First-principles data

* BaFeTeO6 [P312]: DFT-r2SCAN (remark: without LO-TO splitting) maximum zone-center phonon frequency (no LO-TO splitting) 691 1/cm
* CuGaC4N4 [P-43m]: DFT-HSE06 calculated minimum vertical band gap 4.790 eV